Calculated properties

## wurtzite GaN, Tiᵢ center, charge +1, spin 3/2, about C3v symmetry, nucleus: Ga with 4 N at 1.95 to 1.96 Å, 3.8 Å from the atom with the most spin, mean of 3 alike
HSE06 hybrid DFT results
remark: the ground state is unsure; the isotropic part lacks core polarization
⁶⁹Ga isotropic hyperfine coupling: 17.9 MHz
⁶⁹Ga anisotropic hyperfine parameter b (A∥ = a + 2b): 0.68 MHz